According to PET-MAD-S 1.6 (machine-learned potential), LaScPd$_{10}$Ge$_{4}$ (space group C2/m, no. 12) has a formation energy of -0.63 eV per atom.

According to AM05, NbCo$_{4}$Ag (space group F$\bar{4}$3m, no. 216) (remark: doubtful: it includes the strain energy of another functional's geometry) has a formation energy of -0.03 eV per atom.

According to HSE06, Zr$_{2}$InAl (space group I$\bar{4}$m2, no. 119) (remark: doubtful: it includes the strain energy of another functional's geometry) has a formation energy of -0.41 eV per atom.

According to GAM, Pb5STe4 (space group C2/m) (remark: doubtful: it includes the strain energy of another functional's geometry) has a formation energy of -0.26 eV per atom.